RPBE on rescaled r2SCAN geometries run on MoSi2 (No. 139), Cl_i defect, under 1 bar each of HCl and H2, if no compound forms (remark: not checked against measurements) finished: log10 of the chlorine solubility (atoms per host atom) at 100 °C = -125.8, log10 of the chlorine solubility (atoms per host atom) at 400 °C = -72.1, log10 of the chlorine solubility (atoms per host atom) at 800 °C = -47.0
r2SCAN+rVV10 on rescaled r2SCAN geometries run on W (No. 223), Cl_i defect, under 1 bar each of HCl and H2, if no compound forms (remark: not checked against measurements) finished: log10 of the chlorine solubility (atoms per host atom) at 100 °C = -102.6, log10 of the chlorine solubility (atoms per host atom) at 400 °C = -59.4, log10 of the chlorine solubility (atoms per host atom) at 800 °C = -39.3
PBEsol on rescaled r2SCAN geometries run on RhSi (No. 62), Cl_i defect, Cl takes a site of Si and pushes that atom out, under 1 bar of Cl2, if no compound forms (remark: not checked against measurements) finished: log10 of the chlorine solubility (atoms per host atom) at 100 °C = -71.5, log10 of the chlorine solubility (atoms per host atom) at 400 °C = -41.8, log10 of the chlorine solubility (atoms per host atom) at 800 °C = -27.9
r2SCAN+rVV10 on rescaled r2SCAN geometries run on HfB2 (P6/mmm), interstitial Cl, under 1 bar of Cl2, if no compound forms (remark: not checked against measurements) finished: log10 of the chlorine solubility (atoms per host atom) at 100 °C = -170.7, log10 of the chlorine solubility (atoms per host atom) at 400 °C = -96.9, log10 of the chlorine solubility (atoms per host atom) at 800 °C = -62.6